DFT results

a single Ru adatom on Cu(111) with Pb in a quarter of its top layer
functional: transition-state theory on RPBE with r2SCAN+rVV10's prefactor
remark: not checked against measurements; the adatom is metastable, as it's lower once it enters or rearranges the surface; functionals disagree on its spin; the added element's arrangement is assumed; the prefactor is assumed, and may be tenfold off
rate per path of exchange with a surface atom (25 °C): 3.1e-05 s⁻¹
rate per path of exchange with a surface atom (100 °C): 0.080 s⁻¹
rate per path of exchange with a surface atom (250 °C): 600 s⁻¹
rate per path of exchange with a surface atom (400 °C): 85000 s⁻¹